First-principles data

- AlCo₂Tm₂ in Immm, No. 71: DFT-r2SCAN energy liberated by reaction with solid Al 0.89 eV per Al atom, first-stage gravimetric Al uptake capacity 7.2 %
- hexagonal Si₂Ta: DFT-r2SCAN energy liberated by reaction with solid Al 0.03 eV per Al atom, first-stage gravimetric Al uptake capacity 34.1 %
- A15 AlMo₃: DFT-r2SCAN energy liberated by reaction with solid Al 0.44 eV per Al atom, first-stage gravimetric Al uptake capacity 60.0 %
- MnNi5 in Cmmm: DFT-r2SCAN (remark: the crystal is unstable) energy liberated by reaction with solid Al 1.76 eV per Al atom